Computed values

[PBEsol] Zn5S4Se (Imm2): volume = 19.8 Å³ per atom
[optB88-vdW] In₂GaTe₃ (#164): formation energy = -0.32 eV per atom
[r2SCAN+D4] BiSbSe₂Te (#160), Te-site I (ITe), 1 in 7 (remark: doubtful: it includes the strain energy of another functional's geometry): substitution energy = 0.21 eV
[r²SCAN] Nb (Im-3m), (001) surface, 21.5 Å film (remark: doubtful: it includes the strain energy of another functional's geometry): surface energy = 2.40 J/m² [experiment: Nb (Im-3m): mean surface energy = 2.1 J/m² (high temperature, printed temperature unit doubtful)]
[PBEsol] Na₂MgCl₄ (100) (#55), 13.7 Å film: ionization potential = 6.74 eV
[revPBE+D3(BJ)] In₂PSb (112̄0) (#160), 8.9 Å film: electron affinity = 3.85 eV
[SevenNet-l3i5 (machine-learned potential)] Zr₆CN₅ (#10), neutral N vacancy (VN) (site 3 of 3), 24-atom cell, from the pure elements: formation energy = 3.27 eV
[AM05] ScZn₂Te₃H (112̄0) (#187), 9.7 Å film: computed smallest direct gap = 0.590 eV
[LDA] WSSe (#8), isolated sheet, 1 layer: ionization potential = 5.64 eV
[PET-MAD-S 1.6 (machine-learned potential)] ThCd₃ (#194) (remark: without LO-TO splitting): highest zone-center phonon frequency = 144 cm⁻¹
[revPBE] CoNiSi₂ (001) (#4), 8.8 Å film (remark: doubtful: it includes the strain energy of another functional's geometry): surface energy = 1.20 J/m²
[PBEsol] TiMoPt₂Ni₂ (#8): volume = 13.5 Å³ per atom
[PBEsol] 1T-HfSe2 (P-3m1): computed band gap = 0.25 eV [experiment: band gap = 1.1 eV]
[LDA] lithium chloride (101̄0) (#186), 6.8 Å film (remark: doubtful: it includes the strain energy of another functional's geometry): surface energy = 0.27 J/m²
[PBE] HZO (#88) (remark: doubtful): mean distance to the nearest neighbour = 2.065 Å, mean distance from Hf to its 4 nearest neighbours = 2.062 Å
[PBEsol] niobium pentoxide (010) (#59), 6.4 Å film: computed smallest direct gap = 2.824 eV [experiment: bulk Nb2O5 (orthorhombic, Pbam): band gap = 3.5 eV]